Computed values

Ge$_{3}$C$_{2}$ [Imm2, No. 44] / GFN1-xTB (tight binding) / electronic density of states near the Fermi level (within about 0.2 eV) 0.147 states/eV per atom
PdO [F$\bar{4}$3m, No. 216] / TPSS / electronic density of states near the Fermi level (within about 0.2 eV) 1.642 states/eV per atom / average Fermi velocity 2.979 10⁵ m/s